Compound, Space group, System, Theory, Remark, Effective mass of electrons [m_0]
orthorhombic GaAlNP, Pmc2_1, -, r2SCAN+D3(BJ)-ATM, -, 0.28
triclinic PtTeSeS3, P-1, -, r²SCAN, doubtful: the gap is so narrow that the bands may be inverted, 0.36
monoclinic W2S3Te, C2/m, -, r2SCAN+SOC, -, 0.56
orthorhombic SnHfS3, Pnma, -, r²SCAN, -, 0.69
Zr4Ti3SnO16, Pmm2, -, GGA-PBEsol, doubtful, 1.01
monoclinic CdAl4SbAs3Se, Pm, -, r²SCAN, doubtful, 0.19
monoclinic SrS6, C2/c, -, GGA-PBEsol, doubtful, 1.03
cubic K2SBr6, Fm-3m, -, r²SCAN, -, 0.34
monoclinic Sb2ScBiSe3Te3, Pm, -, r2SCAN+D3(BJ), -, 0.27
monoclinic K2IBr3, C2/m, -, WC, -, 0.87
trigonal Ba5Ta3NbO15, P3m1, -, GGA-PBEsol, -, 0.84
monoclinic CdPSe2S, C2/m, -, TM, -, 0.24
HfP2O6F2, P-3m1, -, rVV10, -, 0.91
monoclinic Mg2Cd2S3Se, Cm, -, GGA-PBEsol, -, 0.18
MgSn3O4, I4mm, "sheet, 1 layer", LDA, "doubtful: differences from other cells or methods may come from unequal k-meshes, smearings or other settings", 0.41
trigonal KIrS2, P-3m1, -, r²SCAN, -, 0.45